Q: What does PET-OMAD-S (machine-learned potential) give for ordered Hf0.5Zr1.5Hg (space group P4mm, tetragonal)?
A: The ΔEf is -0.23 eV atom⁻¹.

Task: estimate the RPA@PBEsol result for Ti2Co3Al (space group P4/mmm) (remark: doubtful: it includes the strain energy of another functional's geometry).
Answer: ΔEf -0.41 eV atom⁻¹

Task: estimate the PBEsol result for LaAu2ZnGe (space group I-4m2, tetragonal).
Answer: ΔEf -0.59 eV atom⁻¹

Task: estimate the PBEsol result for NaKTe (space group F-43m, cubic).
Answer: ΔEf -0.91 eV atom⁻¹

Task: estimate the HSE06 result for ZrTaSi (space group I4/mmm, tetragonal) (remark: doubtful: it includes the strain energy of another functional's geometry).
Answer: ΔEf -0.82 eV atom⁻¹

Task: estimate the MACE-MPA-0 (machine-learned potential) result for LuScCu2O2Se2 (space group P4mm, tetragonal).
Answer: ΔEf -1.95 eV atom⁻¹

Q: What does LDA give for Y2CoNiSe6 (space group R-3, rhombohedral)?
A: The ΔEf is -1.00 eV atom⁻¹.

Q: What does LDA give for CdZn3SiO6 (space group R3m) (remark: doubtful: it includes the strain energy of another functional's geometry)?
A: The ΔEf is -1.71 eV atom⁻¹.

Q: What does MS-PBEl give for In3AlPSb3 (space group Amm2)?
A: The ΔEf is -0.14 eV atom⁻¹.

Q: What does HSE06 give for SnSi2Ge3 (space group Imm2, orthorhombic)?
A: The ΔEf is 0.05 eV atom⁻¹.

Task: estimate the TPSS result for Cs2SrH4 (space group I4/mmm, tetragonal).
Answer: ΔEf -0.35 eV atom⁻¹

Task: estimate the LAK result for PtSiS (space group Pca2_1, orthorhombic) (remark: doubtful: it includes the strain energy of another functional's geometry).
Answer: ΔEf -0.78 eV atom⁻¹

Q: What does LDA give for NbIrCo (space group P6_3/mmc, hexagonal)?
A: The ΔEf is -0.43 eV atom⁻¹.

Task: estimate the PBEsol result for chalcopyrite CdSiAs2 (space group I-42d) (remark: doubtful: two programs disagree under PBEsol).
Answer: ΔEf -0.09 eV atom⁻¹
In the lab, it shows a formation enthalpy of -74.5 kJ/mol.

Task: estimate the HSE06 result for HfSiP2 (space group Pm, monoclinic).
Answer: ΔEf -0.80 eV atom⁻¹

Q: What does r2SCAN give for Ta2RuAlN2 (space group P4/nmm, tetragonal)?
A: The ΔEf is -0.71 eV atom⁻¹.

Task: estimate the MACE-MPA-0 (machine-learned potential) result for Ca4Nb2Se9 (space group P6_3/m, hexagonal).
Answer: ΔEf -1.25 eV atom⁻¹

Q: What does HSE06 give for Pb3Si4 (space group R-3m, rhombohedral) (remark: doubtful: it includes the strain energy of another functional's geometry)?
A: The ΔEf is 0.41 eV atom⁻¹.

Q: What does r2SCAN-L give for Sr2SeH2 (space group I4/mmm, tetragonal)?
A: The ΔEf is -1.25 eV atom⁻¹.

Task: estimate the HSE06 result for PbCdSn2TeSe3 (space group Pmmm, orthorhombic).
Answer: ΔEf -0.44 eV atom⁻¹

Task: estimate the PBEsol result for MgBe2Sb2 (space group P-3m1, trigonal).
Answer: ΔEf 0.03 eV atom⁻¹

Task: estimate the PBEsol result for TiPt5P (space group P4/mmm, tetragonal).
Answer: ΔEf -0.71 eV atom⁻¹

Task: estimate the r2SCAN result for HfCu4Al3 (space group P4/mmm, tetragonal).
Answer: ΔEf -0.26 eV atom⁻¹

Task: estimate the PBEsol result for AlGa2BSb3As (space group Pm, monoclinic).
Answer: ΔEf 0.04 eV atom⁻¹